## BaMgC₂O₆ (R3̄c, No. 167)
r2SCAN results
computed minimum vertical gap between the valence and conduction bands: 4.98 eV

## IrLu₂Ba₃O₉ (P3̄m1, No. 164)
HSE06 results
computed minimum vertical gap between the valence and conduction bands: 1.83 eV

## TbSm₂Na₃Te₆ (C2/m, No. 12)
r2SCAN+rVV10 results
remark: 4f levels left out
computed minimum vertical gap between the valence and conduction bands: 1.97 eV
computed E_g (with SOC): 1.08 eV
computed spin-orbit-corrected direct band-gap energy: 1.84 eV

## CeNa₂Rb₂Se₄ (C2/m, No. 12)
HSE06 results
computed minimum vertical gap between the valence and conduction bands: 1.94 eV
computed E_g (with SOC): 1.63 eV
computed spin-orbit-corrected direct band-gap energy: 1.83 eV

## GdSmLi₂F₈ (I4̄, No. 82)
HSE06 results
remark: 4f levels left out
computed minimum vertical gap between the valence and conduction bands: 10.03 eV

## K₂MgC₂O₆ (R3̄m, No. 166)
HSE06 results
computed minimum vertical gap between the valence and conduction bands: 6.18 eV
computed E_g (with SOC): 6.18 eV

## TaCaNaS₄ (P2₁/m, No. 11)
HSE06 results
computed minimum vertical gap between the valence and conduction bands: 3.25 eV
computed E_g (with SOC): 3.13 eV
computed spin-orbit-corrected direct band-gap energy: 3.25 eV

## In₂Ca₃P₄ (Pnnm, No. 58)
HSE06 results
computed minimum vertical gap between the valence and conduction bands: 1.48 eV
computed E_g (with SOC): 1.48 eV

## AlSBr (Pca2₁, No. 29)
HSE06 results
computed minimum vertical gap between the valence and conduction bands: 5.03 eV
computed E_g (with SOC): 4.81 eV
computed spin-orbit-corrected direct band-gap energy: 4.90 eV

## AmLiFr₂I₆ (Fm3̄m, No. 225)
HSE06 results
computed minimum vertical gap between the valence and conduction bands: 1.64 eV

## GaCaLiP₂ (C2/m, No. 12)
HSE06 results
computed minimum vertical gap between the valence and conduction bands: 1.79 eV
computed E_g (with SOC): 1.60 eV

## V₂K₃Cl₇ (I4/mmm, No. 139)
HSE06 results
computed minimum vertical gap between the valence and conduction bands: 4.03 eV

## CuK₂Rb₃Sb₂ (R3̄m, No. 166)
r2SCAN+rVV10 results
computed minimum vertical gap between the valence and conduction bands: 1.57 eV
computed E_g (with SOC): 1.22 eV

## ZnAl2Te3Se (P1)
HSE06 results
computed minimum vertical gap between the valence and conduction bands: 2.54 eV
computed E_g (with SOC): 2.23 eV
computed spin-orbit-corrected direct band-gap energy: 2.32 eV

## Au₂PtF₈ (P2₁/c, No. 14)
HSE06 results
computed minimum vertical gap between the valence and conduction bands: 2.60 eV
computed E_g (with SOC): 2.02 eV

## OsTaSb (F4̄3m, No. 216)
HSE06 results
computed minimum vertical gap between the valence and conduction bands: 2.35 eV
computed E_g (with SOC): 1.15 eV
computed spin-orbit-corrected direct band-gap energy: 2.25 eV

## PuUCa₂N₄ (P2/m, No. 10)
HSE06 results
computed minimum vertical gap between the valence and conduction bands: 0.55 eV

## ZrCu₂K₂Te₄ (C222, No. 21)
r2SCAN+rVV10 results
computed minimum vertical gap between the valence and conduction bands: 1.47 eV
computed E_g (with SOC): 1.32 eV

## Bi₂HoO₄I (P4/mmm, No. 123)
r2SCAN results
remark: 4f levels left out
computed minimum vertical gap between the valence and conduction bands: 2.25 eV

## Ir₂MgK₃O₉ (P6₃/mmc, No. 194)
HSE06 results
computed minimum vertical gap between the valence and conduction bands: 0.80 eV

## K₆O₂BrCl (Cmmm, No. 65)
HSE06 results
computed minimum vertical gap between the valence and conduction bands: 2.32 eV
computed E_g (with SOC): 2.32 eV

## Ba₂Si₂Te₅ (Pna2₁, No. 33)
HSE06 results
computed minimum vertical gap between the valence and conduction bands: 2.01 eV
computed E_g (with SOC): 1.90 eV
computed spin-orbit-corrected direct band-gap energy: 1.96 eV

## InNpCl5 (C2/c)
HSE06 results
computed minimum vertical gap between the valence and conduction bands: 2.50 eV

## Zn₂NF (I4̄2d, No. 122)
HSE06 results
computed minimum vertical gap between the valence and conduction bands: 2.44 eV
computed E_g (with SOC): 2.34 eV
experimental value: Zn2NF (phase not stated): band gap 2.8 eV